DFT results

Calculations on the reaction HfCl4 → HfCl4* (between the inhibitors) at a full inhibitor layer of 3-hexyne (bound by hexyne + H* → C6H11*; 2.7 per nm²) on amorphous TiO2 with 4.1×10¹⁴ OH/cm² (1.46 nm² cell, gas at 10 Pa) with transition-state theory on HSE06-D3(BJ)//r2SCAN+rVV10 (remark: not checked against measurements; a lower path may exist; from a constrained structure, not a true saddle; one patch of a glass that a learned potential made; the top may be a constrained point on the way into the layer; with estimated vibrations) yield a log10 of the net rate per site in s⁻¹, ignoring competing reactions (150 °C) of -9.0, a log10 of the net rate per site in s⁻¹, ignoring competing reactions (250 °C) of -4.7 and a log10 of the net rate per site in s⁻¹, ignoring competing reactions (350 °C) of -1.8.